Fe on Sc's site in ScAl (space group Pm-3m) was studied in DFT-r2SCAN, where its net Bader charge of iron equals -1.18 e, its magnetic moment on the Fe atom equals 2.45 Bohr magnetons, its V_rel equals -9.3 Å^3 and its nearest Fe–Al separation equals 2.60 angstrom.
Within r2SCAN (VASP), Fe on In's site at the coherent twin boundary on (111) in InP (space group F-43m) (a rotation twin, charge 0) is found to have a net atomic charge of Fe from Bader analysis, site nearest the fault plane of 0.9 e, a distance from Fe on the site closest to the fault plane to its nearest P neighbor of 2.373 angstrom, a Fe off-site displacement (site nearest the fault plane) of 0.01 angstrom, a Bader charge of Fe far from the fault of 0.9 e, a shortest Fe–P bond length far from the fault of 2.375 angstrom and a distance of the Fe atom from its ideal site in the bulk-like region far from the fault of 0.01 angstrom.
Iron diffusing by the vacancy mechanism in Ni2Al3 (space group P-3m1, trigonal) (replacing aluminum, with an aluminum-site vacancy as its partner) was studied in DFT-r2SCAN, where its iron Bader net charge in the minimum-energy state equals 0.41 e, its magnetic moment of Fe in the lowest-energy state equals 3.16 Bohr magnetons, its defect relaxation volume in the ground state equals -5.1 Å^3, its nearest iron-nickel separation in the lowest-energy state equals 2.41 angstrom and its nearest iron-aluminum separation in the lowest-energy state equals 2.85 angstrom.
Iron diffusing by the vacancy mechanism in VN (space group P-6m2, hexagonal) (replacing nitrogen, with a nitrogen-site vacancy as its partner) was studied in DFT-r2SCAN, where its net Bader charge of the Fe atom in the transition state equals -0.79 e, its Fe magnetic moment at the saddle point equals 0.35 Bohr magnetons, its saddle-point relaxation volume equals 11.3 Å^3, its shortest Fe–N separation in the transition-state geometry equals 2.00 angstrom and its shortest Fe–V separation in the transition-state geometry equals 2.08 angstrom.
Fe_i migration in W (space group Pm-3n, cubic) was studied in DFT-r2SCAN, where its net Bader charge of the Fe atom in the transition state equals -0.65 e, its Fe magnetic moment at the saddle point equals 0.76 Bohr magnetons, its saddle-point relaxation volume equals 15.1 Å^3 and its shortest Fe–W separation in the transition-state geometry equals 2.06 angstrom.